First-principles data

compound & symmetry & case & functional & remark & result & expt. \\
\hline
TiHf₂C₂N & P3m1, No. 156 & neutral titanium vacancy defect (VTi), 24-atom host supercell & HSE06 & - & electronic DOS in a window of about ±0.4 eV centered on the Fermi energy 0.159 states/eV per atom & - \\
Mg₂LaZn₃ & P6/mmm, No. 191 & nickel substitutional on zinc (NiZn), 1 in every 18 substituted & r2SCAN+rVV10 & doubtful & ΔE_sub 0.44 eV & - \\
BaOsFeO₆ & P312, No. 149 & - & r2SCAN & doubtful: the run may have ended in a false, metastable or unconverged electronic or spin state & net magnetic moment μ 0.22 μB per atom & - \\
Ir2HgO6 & P-31m & neutral Hg-on-Ir antisite, 27-atom cell & r2SCAN & doubtful & electronic DOS in a window of about ±0.4 eV centered on the Fermi energy 0.515 states/eV per atom; near-EF spin polarization 5.82 %; M_tot per cell 0.973 Bohr magnetons; maximum atom-resolved spin moment 0.878 Bohr magnetons & - \\
SrIn2Bi & Pmmn & (100) surface, 4.9 Å film & HSE06 & - & electronic DOS in a window of about ±0.2 eV centered on the Fermi energy 0.317 states/eV per atom & - \\
Cu2HgSiSTe3 & Cm & As substituting for Te (site 1 of 2), 1 in 12 & r2SCAN & - & lattice parameter a 8.462 Å; lattice parameter b 8.425 Å; unit-cell parameter c 7.059 Å; mean dopant-site bond length (CN = 4) 2.434 Å; volumetric strain based on volume per atom -1.405 % & - \\
CaMg₂Hg₃O₆ & C2/m, No. 12 & - & r2SCAN & - & harmonic mean of the directional hole effective masses 1.292 m0; Voigt–Reuss–Hill shear modulus 25.61 GPa; isotropic Young's modulus in the Voigt–Reuss–Hill (VRH) scheme 70.47 GPa; highest zone-center phonon frequency of the computed cell 673.7 1/cm; formation energy referenced to the R3̄m phases of MgHgO₂ and CaHgO₂ 15.20 meV/atom; isotropic Poisson ratio (VRH) 0.376 & - \\
Ti₃Ni₂Au₃ & P6̄2m, No. 189 & tantalum substitutional on titanium (TaTi), 1 in every 9 substituted & HSE06 & doubtful: it includes the strain energy of another functional's geometry & ΔE_sub 0.87 eV & - \\
Sc₃CuZnCd₂Si₂ & Amm2, No. 38 & - & SevenNet-l3i5 (machine-learned potential) & - & Voigt–Reuss–Hill shear modulus 32.15 GPa; isotropic Young's modulus in the Voigt–Reuss–Hill (VRH) scheme 86.46 GPa; highest zone-center phonon frequency of the computed cell 284.0 1/cm; formation energy referenced to the P6̄2m phases of Sc₃CuZn₃Si₂ and Sc₃CuCd₃Si₂ 1.392 meV/atom; isotropic Poisson ratio (VRH) 0.344; polycrystalline P-wave velocity 4.960 km/s & - \\
Se₂S & P2₁, No. 4 & antimony substitutional on selenium (SbSe) (site 2 of 2), 1 in every 24 substituted & HSE06+D3(BJ) & - & calculated largest energy gap near the Fermi level 1.182 eV; calculated E_gap (HOMO-LUMO) 1.182 eV; M_tot per cell 1 Bohr magnetons; maximum atom-resolved spin moment 0.308 Bohr magnetons & - \\
(001)-oriented RuIrCu surface & P4/nmm, No. 129 & film thickness 10.8 Å & PBEsol & - & work function φ 5.32 eV & - \\
InSbS & C2/m & sheet, 4 layers & r2SCAN+D3(BJ) & - & CBM depth below vacuum 3.85 eV & - \\
BaPbVO₄ & Cmcm, No. 63 & - & MACE-MPA-0 (machine-learned potential) & doubtful: the cell and its end members may not have kept one structure & formation energy referenced to the I4/mmm phases of Ba₂VO₄ and Pb₂VO₄ -4.769 meV/atom & - \\
CdI2-type silicon disulfide & - & atomically thin sheet, 2-layer stack & rMS-RPBEl & - & electron effective mass m* 0.27 m0 & - \\
HfSnS₂Te₂ & P3m1, No. 156 & bismuth substitutional on tellurium (BiTe) (site 4 of 4), 1 in every 12 substituted & r2SCAN+D3(BJ)+SOC & - & electronic DOS in a window of about ±0.4 eV centered on the Fermi energy 0.307 states/eV per atom & - \\
corundum-type In2O3 & R-3c & Se substituting for O, 1 in 24 & HSE06 & - & calculated largest energy gap near the Fermi level 1.790 eV; calculated E_gap (HOMO-LUMO) 1.790 eV & undoped In2O3 (corundum (α), R-3c): optical gap 3.7 eV \\
Nb₄W₃ & - & (0001)-cut slab, roughly 13 Å in thickness, a {111} face of the cubic parent, outermost tungsten substituted with chromium & r2SCAN & - & calculated band-gap energy 0.00 eV & - \\
Ba₄AlIn₃Sn₄H₄ & P3m1, No. 156 & - & PBEsol & - & volume per atom 24.9 A^3/atom & - \\
ZnO2 & Pa-3 & - & HSE06 & - & enthalpy of formation -0.81 eV per atom & formation enthalpy -300 kJ/mol \\
(010)-oriented MgSbSe₂I surface & C2/m, No. 12 & film thickness 4.0 Å & PBEsol & - & surface energy σ 0.25 J m-2 & - \\
BaCaZn₂Sn₂ & P3̄m1, No. 164 & - & OFR2 & - & electronic DOS in a window of about ±0.4 eV centered on the Fermi energy 0.232 states/eV per atom & - \\
(100)-oriented HfV₂P surface & Cmcm, No. 63 & film thickness 8.3 Å & HISS & doubtful: it includes the strain energy of another functional's geometry & surface energy σ 2.78 J m-2 & - \\
(112̄0)-oriented BaCaZn₂Ge₂ surface & P3̄m1, No. 164 & film thickness 4.3 Å & PBEsol & doubtful: the average over energy may be far from the value at the Fermi level itself, and can even change the other way & electronic DOS in a window of about ±0.2 eV centered on the Fermi energy 0.319 states/eV per atom & - \\
(100)-oriented Cs₂SnCl₄Br₂ surface & I4/mmm, No. 139 & film thickness 3.8 Å & N12 & - & CBM depth below vacuum 3.85 eV & - \\
ZrS2Br2 & C2/m & sheet, 3 layers & r2SCAN+D3(BJ) & - & IP 6.35 eV & - \\
(110)-oriented ordered PbS₀.₅Se₀.₅ surface & I4₁/amd, No. 141 & film thickness 6.4 Å & LAK & - & work function φ 4.37 eV & - \\
HfTi₂Zn₃ & P4/mmm, No. 123 & neutral zinc on the titanium site (ZnTi), 24-atom supercell, referenced to the pure elements & optB88-vdW & doubtful: it includes the strain energy of another functional's geometry & E_f 0.53 eV & - \\
ordered Mg₀.₆Zn₀.₄ & Immm, No. 71 & - & PET-OMat-S (machine-learned potential) & - & Voigt–Reuss–Hill shear modulus 22.27 GPa; isotropic Young's modulus in the Voigt–Reuss–Hill (VRH) scheme 57.46 GPa; isotropic Poisson ratio (VRH) 0.290; polycrystalline P-wave velocity 4.675 km/s; S-wave velocity of the polycrystalline material 2.541 km/s; elastic Debye temperature θD 312.9 K & - \\
CaIrNi & C2/m, No. 12 & neutral calcium vacancy defect (VCa), 36-atom host supercell & PBEsol & - & electronic DOS in a window of about ±0.4 eV centered on the Fermi energy 0.823 states/eV per atom & - \\
BaIrGa₆ & P4/mmm, No. 123 & neutral gallium vacancy defect (VGa) (next to 5 Ga), 32-atom host supercell & PBEsol & - & electronic DOS in a window of about ±0.4 eV centered on the Fermi energy 0.441 states/eV per atom & - \\
Pd₂AuBi & - & (110)-cut slab, thickness ≈ 9 Å, Pt substituted for the outermost Au & r2SCAN & doubtful & electronic DOS in a window of about ±0.2 eV centered on the Fermi energy 0.438 states/eV per atom & - \\
Fe₂Ga₂S₅ & P6₃/mmc, No. 194 & - & SevenNet-l3i5 (machine-learned potential) & not the ground state; doubtful: it includes the strain energy of another functional's geometry & enthalpy of formation -0.46 eV per atom & - \\